- TiPSe (space group Immm): HSE06 hybrid DFT formation energy per atom -1.07 eV per atom
- ScAgGa (space group Imm2): SOGGA formation energy per atom -0.50 eV per atom